First-principles data

Formula & Space group & Method & Computed smallest direct gap [eV] \\
\hline
HfTi$_2$SiC$_4$ & No. 156 & LAK & 1.359 \\